Computed values

YSc2InN4 (I4/mmm, no. 139) (+4.5% shear, axes [110] and [001]) was studied in DFT (PBEsol), where its mean electron mass equals 0.30 m_e.